Calculated properties

r²SCAN run on LaRhIr2B2 (Cmmm, no. 65), 193Ir Mössbauer spectroscopy finished: Mössbauer quadrupole splitting of iridium = -2.20 mm/s, EFG V_zz (Ir) = -12.7 ×10²¹ V/m², EFG asymmetry (Ir) = 0.88
r²SCAN run on SrAlOsO6 (P312) finished: EFG V_zz (Os) = -34.8 ×10²¹ V/m², EFG asymmetry (Os) = 0.10, absolute value of eQV_zz/h at the osmium nucleus = 723 MHz, highest Os NQR frequency = 362 MHz
r²SCAN run on Ca5Au2 (C2/c, no. 15), 197Au Mössbauer spectroscopy finished: Mössbauer quadrupole splitting of gold = 1.10 mm/s, EFG V_zz (Au) = 9.85 ×10²¹ V/m², EFG asymmetry (Au) = 0.56
HSE run on In2AlSb3 (I-4m2), interstitial H finished: E(1+/1−) - E_VBM = 0.51 eV, E_CBM - E(1+/1−) = 0.43 eV
r²SCAN run on Zr2Mn2Sn (Cmmm) (remark: With all its spins parallel, the crystal lies 32 meV per spin above this order in r2SCAN, which is far more than in the model. So its spins don't follow the model, and none of these values can be relied on) finished: Curie-Weiss temperature θ_CW = 590 K
r²SCAN+rVV10 run on TlOsOBr4 (C2/m, no. 12), 189Os Mössbauer spectroscopy finished: quadrupole coupling eQV_zz at the Os site = -11.91 mm/s, EFG V_zz (Os) = -16.7 ×10²¹ V/m², EFG asymmetry (Os) = 0.22
r²SCAN run on SrSO4 (P21/c), at 300 K finished: lattice thermal conductivity κ_L of an individual 100 nm crystallite along the a axis = 2.1 W/(m·K), lattice thermal conductivity along the b axis within a single 100 nm grain = 1.6 W/(m·K), lattice thermal conductivity along the c axis within a single 100 nm grain = 1.9 W/(m·K)
r²SCAN run on Ca3NiPd6Pt2 (R-3m, no. 166) finished: EFG V_zz (Pt) = -6.17 ×10²¹ V/m², EFG asymmetry (Pt) = 0.00
r²SCAN run on Cu2AuGeSe4 (I-42m) finished: EFG V_zz (Au) = 7.56 ×10²¹ V/m², EFG asymmetry (Au) = 0.00
r²SCAN+U+rVV10 run on Tl2CrSnBr6 (P-1, no. 2) finished: Cr spin moment magnitude (with SOC) = 3.56 Bohr magnetons
r²SCAN run on vanadium dioxide(B) finished: spin-wave stiffness constant D = 402 meV Å², exchange stiffness A = 4.7 pJ/m
r²SCAN + spin-orbit coupling run on SnN2S2 (C2/m, no. 12) finished: Seebeck coefficient S (undoped, DOS scattering, 900 K) = -952 μV/K
r²SCAN run on Ba8IrAgAu2 (P2/m, no. 10) finished: EFG V_zz (Au) = 6.89 ×10²¹ V/m², EFG asymmetry (Au) = 0.43, absolute value of eQV_zz/h at the gold nucleus = 91.1 MHz, highest Au NQR frequency = 46.9 MHz
r²SCAN run on Cu8Au2Ge (C2/m, no. 12) finished: EFG V_zz (Au) = 13.4 ×10²¹ V/m², EFG asymmetry (Au) = 0.16, absolute value of eQV_zz/h at the gold nucleus = 177 MHz, highest Au NQR frequency = 88.8 MHz
HSE run on α-quartz germanium dioxide (P3121, no. 152), pair made of a missing O atom and a missing O atom finished: association energy (v_O^× + v_O^× + e⁻ → (v_O-v_O)′, positive means attraction) = 0.39 eV, association energy (v_O^× + v_O^× + 2 e⁻ → (v_O-v_O)′′, positive means attraction) = 0.46 eV
r²SCAN run on SrIrIn3 (P21/m), 193Ir Mössbauer spectrum finished: Mössbauer quadrupole splitting of iridium = 0.96 mm/s, EFG V_zz (Ir) = 6.24 ×10²¹ V/m², EFG asymmetry (Ir) = 0.13
r²SCAN + spin-orbit coupling run on CdGa4As4Se (R3m) (remark: The undoped crystal's own electrons and holes change the coefficient by 10 μV/K or more up to 10¹⁸ per cm³ at 900 K, and the second set's often at heavier doping and lower temperature too. Those values hang on the gap, and on giving electrons and holes the same relaxation time. r2SCAN usually makes a gap too narrow. HSE06 gives these bands a gap of 1.04 eV) finished: intrinsic Seebeck coefficient along the a axis at 300 K = -714 μV/K, Seebeck coefficient S_c of the undoped material at 300 K = -1083 μV/K
r²SCAN run on Ba5Zn2In (I4/mcm, no. 140) finished: absolute value of eQV_zz/h at the indium nucleus = 55.1 MHz, highest In NQR frequency = 9.15 MHz
r²SCAN+rVV10 run on Cmc21 Si2N2O(100) on Pnma TaVO5(100) finished: work of separation per unit area = 1.75 J/m², interface dipole Δ = -1.10 eV
r²SCAN+rVV10 shifted to the HSE06 gap run on CsOsOBr4 (C2/m, no. 12) finished: α at 589 nm (direct transitions only) = 16 per μm
r²SCAN run on Sr4PtAu (P4/mmm, no. 123), 197Au Mössbauer spectroscopy finished: Mössbauer quadrupole splitting of gold = -0.23 mm/s, EFG V_zz (Au) = -2.14 ×10²¹ V/m², EFG asymmetry (Au) = 0.00
r²SCAN run on Mg4HfPt5 (P4/mmm, no. 123) finished: EFG V_zz (Hf) = -3.59 ×10²¹ V/m², absolute value of eQV_zz/h at the hafnium nucleus = 293 MHz, highest Hf NQR frequency = 62.7 MHz
r²SCAN + spin-orbit coupling run on K3BP2 (C2/c) finished: Seebeck coefficient S (undoped, DOS scattering, 900 K) = -950 μV/K
r²SCAN run on VNiRuPt (Pmmm) finished: mean spins by Hirshfeld partitioning (V) = 0.97 μB